DFT results

formula; space group; case; functional; remark; result
calcium metatantalate; #12; neutral vacant Ta site (Va_Ta), 36-atom supercell, elemental reference states; r²SCAN; -; formation energy 14.81 eV
Al2PAs; Pca21; (100) surface, 3.4 Å film; sX-LDA; -; EA 3.89 eV
Ti3NSe; #63; -; PBEsol; -; cell volume per atom 13.1 Å3/atom
TiPtS4; #164; neutral vacant Pt site (Va_Pt), supercell size: 24 atoms; rev-vdW-DF2; -; density of electronic states g(E) within roughly 0.4 eV on either side of the Fermi level 0.413 states/eV per atom
TaNb2WS8; #25; O-on-S substitution (O_S) (next to 1 Nb and 2 Ta), substituted fraction x = 1/16; HSE06+D3(BJ); doubtful: it includes the strain energy of another functional's geometry; ΔE_sub -1.56 eV
CsNa2As; #59; Li-on-Na substitution (Li_Na), substituted fraction x = 1/16; SCAN+rVV10; -; "calculated largest eigenvalue gap in the neighborhood of the Fermi level 0.537 eV; calculated ε(lowest unoccupied) − ε(highest occupied) 0.537 eV"
double perovskite Ca2OsInO6; -; neutral vacant O site (Va_O) (next to 1 Ca, 1 In and 1 Os), supercell size: 40 atoms; r²SCAN; not the ground state; "total magnetization of the cell 12 μB; maximum site-projected spin moment 1.617 μB"
barium chromate (100) surface; #141; film thickness 7.8 Å; HSE06; -; EA 3.66 eV
In2AlAs3 (110) surface; #20; film thickness 5.6 Å; WC; doubtful: the cells may differ in a second way, such as a distortion that only some of them made, so their differences needn't come from the stated change; ionisation energy 4.35 eV
LiCa4B3N6; #229; neutral H in an interstitial position (H_i), supercell size: 28 atoms; r²SCAN; -; "total magnetization of the cell 1 μB; maximum site-projected spin moment 0.154 μB"
Sc4AgZn; #123; -; WC; doubtful: it includes the strain energy of another functional's geometry; ΔHf -0.17 eV atom⁻¹
zirconium disulfide; #166; 2D form, 2-layer slab; LDA; -; EA 5.69 eV
In2Ga4Te3S3; -; I-on-Te substitution (I_Te) (next to 3 Ga) in a sheet, substituted fraction x = 1/9; r²SCAN+D3(BJ); doubtful; ΔE_sub 0.91 eV
ordered GaAs0.75Sb0.25; #25; neutral vacant As site (Va_As) (site 2 of 2), 32-atom supercell, elemental reference states; r²SCAN; -; formation energy 3.51 eV
AuSn4Sb3; #31; Ga-on-Sn substitution (Ga_Sn) (site 1 of 3), substituted fraction x = 1/16; r²SCAN; -; ΔE_sub -0.11 eV
CoPtGe4 (11-20) surface; #166; film thickness 6.1 Å; HSE06; -; density of electronic states g(E) within roughly 0.2 eV on either side of the Fermi level 0.411 states/eV per atom